Task: estimate the r2SCAN result for a substitutional B impurity at the C site neighboring a substitutional Mg impurity at the Si site in 4H-SiC (ground-state configuration in each charge state) (remark: not checked against measurements).
Answer: P_min (q = -1, EF at VBM), lowest principal value of the elastic dipole tensor Pij (P > 0 for expansion) 5.4 eV, intermediate principal component of the defect elastic dipole in charge state -1, Fermi energy at the valence-band maximum, positive for a defect that expands the host 19.1 eV and most positive principal value of the elastic dipole tensor for charge state -1, Fermi level pinned at the VBM (positive for an expansive defect) 24.1 eV